Computed values

compound; space group; method; result
monoclinic K2U3N6; C2/m, #12; r²SCAN; "mean Bader basin volume V_Bader of K 21.8 Å³; mean Bader basin volume V_Bader of U 17.3 Å³; mean Bader basin volume V_Bader of N 17.7 Å³"
monoclinic Y5Se7; C2/m, #12; r2SCAN+rVV10; "unscreened free-carrier plasma energy ħω_p 2.04 eV; minimum unscreened ħω_p over polarizations 0.93 eV; lowest plasmon energy 1.08 eV; spectral width of the transmission window above the plasmon 0.11 eV; solar absorptance at zero transmittance 76 %; VLT (10 nm film) 85 %"
Sr16V12O39; P1; r2SCAN+U; magnetization 0.028 T
MnNiRh6; P4/mmm; r²SCAN; DOS at E_F 1.20 per eV per atom